compound  system  method  remark  result
HfB<sub>2</sub>(0001)/6H SiC(0001)B interface  -  r²SCAN+rVV10 with HSE06 band edges  this method failed a lab check: a barrier's change between two metals on one substrate  n-type Schottky barrier height 0.53 eV; p-type Schottky barrier height 2.38 eV
CuZn on Si(001)  -  r²SCAN with HSE06 band edges  this method failed its lab check  n-type Schottky barrier height 0.48 eV; p-type Schottky barrier height 0.64 eV
RuAl/CdS(10-10) contact  -  r²SCAN with HSE06 band edges  this method failed a lab check: a barrier's change between two contacts on one III–V crystal; this method failed a lab check: a barrier's change between two nitrides or other such compounds on Si or Ge  n-type Schottky barrier height 0.25 eV; p-type Schottky barrier height 1.91 eV
CoAl(110)/InGaO<sub>3</sub>(11-20) interface  -  r²SCAN+rVV10 with HSE06 band edges  this method failed a lab check: a barrier's change between two metals on one substrate  n-type Schottky barrier height 0.25 eV; p-type Schottky barrier height 3.05 eV
OsB<sub>2</sub>/3C-SiC(110) contact  -  r²SCAN with HSE06 band edges  this method failed its lab check  n-type Schottky barrier height 0.81 eV; p-type Schottky barrier height 1.41 eV
BaAg<sub>5</sub>(0001)/Ba<sub>3</sub>MgNb<sub>2</sub>O<sub>9</sub>(0001) interface  -  r²SCAN+rVV10 with HSE06 band edges  this method failed a lab check: a barrier's change between two metals on one substrate  n-type Schottky barrier height 0.51 eV; p-type Schottky barrier height 3.75 eV
Pt(001)/GaN(0001) interface  -  r2SCAN  the cell has a built-in field; an idealized interface; this method failed its lab check on Si and Ge  Φ<sub>Bn</sub> 1.58 eV; φ<sub>B</sub>,p 0.77 eV
Ni(111) on Zr-ended CaZrO3(010) (orthorhombic perovskite structure)  -  r²SCAN+rVV10 with HSE06 band edges  -  n-type Schottky barrier height 2.42 eV
zirconium replacing platinum at the PtSi(110)-on-Si<sub>0.5</sub>Ge<sub>0.5</sub>(111) interface  impurity sheet density 1.25×10¹⁴ cm⁻²  r2SCAN  another sort of site lies lower; the Fermi level reaches a band edge; an idealized interface; this method failed its lab check  Φ<sub>Bn</sub> 0.65 eV; φ<sub>B</sub>,p -0.06 eV
HfH<sub>2</sub>(101)/SrS<sub>2</sub>(112) interface  -  r²SCAN+rVV10 with HSE06 band edges  this method failed a lab check: a barrier's change between two metals on one substrate  n-type Schottky barrier height 1.00 eV; p-type Schottky barrier height 1.38 eV
Ti<sub>2</sub>AlN/AlN(10-10) contact  -  r²SCAN with HSE06 band edges  this method failed its lab check  n-type Schottky barrier height 3.05 eV; p-type Schottky barrier height 2.56 eV
CoAl on AlGaN2(000-1)  -  r²SCAN with HSE06 band edges  this method failed its lab check  n-type Schottky barrier height 1.37 eV; p-type Schottky barrier height 2.82 eV
WSi<sub>2</sub>/Si(110) contact, with Te segregation  -  r²SCAN with HSE06 band edges  this method failed its lab check  n-type Schottky barrier height 0.20 eV; p-type Schottky barrier height 0.92 eV
ScPd<sub>3</sub>/3C-SiC(001) contact  -  r²SCAN with HSE06 band edges  this method failed its lab check  n-type Schottky barrier height 0.67 eV; p-type Schottky barrier height 1.55 eV
V<sub>3</sub>Rh/AlGaN<sub>2</sub>(0001) contact  -  r²SCAN with HSE06 band edges  this method failed its lab check  n-type Schottky barrier height 0.79 eV; p-type Schottky barrier height 3.39 eV
Pm-3m HfRu(100) on Fm-3m MgO(100)  -  r²SCAN+rVV10 with HSE06 band edges  this method failed a lab check: a barrier's change between two metals on one substrate  n-type Schottky barrier height 3.18 eV; p-type Schottky barrier height 3.51 eV
δ-NbN(100)/AgAlSe<sub>2</sub>(101) interface  -  r²SCAN+rVV10 with HSE06 band edges  this method failed a lab check: a barrier's change between two metals on one substrate  n-type Schottky barrier height 0.54 eV; p-type Schottky barrier height 1.77 eV
Ru<sub>7</sub>B<sub>3</sub>(10-10)/SiO<sub>2</sub>(100) [I-42d] interface  -  r²SCAN+rVV10 with HSE06 band edges  this method failed a lab check: a barrier's change between two metals on one substrate  n-type Schottky barrier height 3.43 eV; p-type Schottky barrier height 4.39 eV
Pd(001) on LaGaO<sub>3</sub>(100)  -  r²SCAN+rVV10 with HSE06 band edges  -  n-type Schottky barrier height 2.64 eV
PdCu/AlP(110) contact  -  r²SCAN with HSE06 band edges  this method failed its lab check  n-type Schottky barrier height 0.87 eV; p-type Schottky barrier height 1.39 eV
Sr(0001)/cubic LaAlO<sub>3</sub>(110) interface  -  r²SCAN+rVV10 with HSE06 band edges  this method failed a lab check: a barrier's change between two metals on one substrate  n-type Schottky barrier height 0.48 eV; p-type Schottky barrier height 4.39 eV
CuZn(110) on AlF<sub>3</sub>(11−20)  -  r²SCAN+rVV10 with HSE06 band edges  -  n-type Schottky barrier height 1.60 eV
LaRh(001)/Cu<sub>2</sub>GeSe<sub>3</sub>(010) interface  -  r²SCAN+rVV10 with HSE06 band edges  this method failed a lab check: a barrier's change between two metals on one substrate  n-type Schottky barrier height -0.14 eV; p-type Schottky barrier height 0.62 eV
Co(0001) on K-ended KMgF3(001) (cubic perovskite structure)  -  r²SCAN+rVV10 with HSE06 band edges  -  n-type Schottky barrier height 5.42 eV